Simulation summary

ThPt₂ (P6/mmm) | DFT (PBE) | total magnetic moment per atom 0.00 μ_B/atom
Rh₂SiP (P2₁/m) | r2SCAN meta-GGA | total magnetic moment per atom 0.00 μ_B/atom
NaLiSb₂Te₄ (R-3m) | r2SCAN meta-GGA | total magnetic moment per atom 0.00 μ_B/atom
Hf2TcRh (Fm-3m) | r2SCAN meta-GGA | total magnetic moment per atom 0.00 μ_B/atom
CsGeI2Br (Pm) | r²SCAN+rVV10 | total magnetic moment per atom 0.00 μ_B/atom
rutile-type osmium(IV) oxide | r2SCAN meta-GGA | total magnetic moment per atom 0.00 μ_B/atom
Ge₄Te₃I₂ (P-3m1) | r²SCAN+rVV10 | total magnetic moment per atom 0.00 μ_B/atom
Tl₃AgTe₂ (P2₁/c) | r²SCAN+rVV10 | total magnetic moment per atom 0.00 μ_B/atom
ZrO₂SCl₄ (P-1) | r²SCAN+rVV10 | total magnetic moment per atom 0.00 μ_B/atom
K₂BeSnSb₂ (P-6m2) | r2SCAN meta-GGA | total magnetic moment per atom 0.00 μ_B/atom
metaboric acid (HBO₂) (Pmn2₁) | r2SCAN meta-GGA | total magnetic moment per atom 0.00 μ_B/atom
LiNbF6 (Fm-3m) | r2SCAN meta-GGA | total magnetic moment per atom 0.00 μ_B/atom
HgZrF₆ (R-3) | r2SCAN meta-GGA | total magnetic moment per atom 0.00 μ_B/atom
KCuS (Pnma) | HSE06 hybrid DFT | total magnetic moment per atom 0.00 μ_B/atom
Tl₃ScCl₆ (P2₁/c) | r2SCAN meta-GGA | total magnetic moment per atom 0.00 μ_B/atom
NaSn2F5 (I4/mmm) | r²SCAN+rVV10 | total magnetic moment per atom 0.00 μ_B/atom
Ba₂CaGa (Cmcm) | DFT (PBE) | total magnetic moment per atom 0.00 μ_B/atom
Bi₂GeWO₈ (I-4) | r2SCAN meta-GGA | total magnetic moment per atom 0.00 μ_B/atom
La₃AcSb₂ (P-4m2) | DFT (PBEsol) | total magnetic moment per atom 0.00 μ_B/atom
MgMnB₄ (Cmmm) | DFT (PBE) | total magnetic moment per atom 0.00 μ_B/atom
RbKTeSe2 (Cm) | r2SCAN meta-GGA | total magnetic moment per atom 0.00 μ_B/atom
K4BeAs2 (R-3m) | r²SCAN+rVV10 | total magnetic moment per atom 0.00 μ_B/atom
LiBiS₂ (I4₁/amd) | r²SCAN+rVV10 | total magnetic moment per atom 0.00 μ_B/atom
AcNi₂ (I4₁/amd) | r2SCAN meta-GGA (remark: the magnetic order is undecided) | total magnetic moment per atom 0.07 μ_B/atom
Ba₂Rh₃Ir (R-3m) | r²SCAN+rVV10 | total magnetic moment per atom 0.15 μ_B/atom
pyrochlore praseodymium stannate | r2SCAN meta-GGA (remark: 4f moments left out) | total magnetic moment per atom 0.00 μ_B/atom
apatite-type Sr₅(PO₄)₃F | r2SCAN meta-GGA | total magnetic moment per atom 0.00 μ_B/atom
bromine(I) chloride (BrCl) (Aem2) | r²SCAN+rVV10 | total magnetic moment per atom 0.00 μ_B/atom
Mn₃GeS₄ (I4/mmm) | r²SCAN+rVV10 | total magnetic moment per atom 0.00 μ_B/atom
ScAuAl (P-62c) | r2SCAN meta-GGA | total magnetic moment per atom 0.00 μ_B/atom
KCuTiTe₃ (C222₁) | r2SCAN meta-GGA | total magnetic moment per atom 0.00 μ_B/atom
lead diformate (Pb(HCO₂)₂) (P2₁2₁2) | r2SCAN meta-GGA | total magnetic moment per atom 0.00 μ_B/atom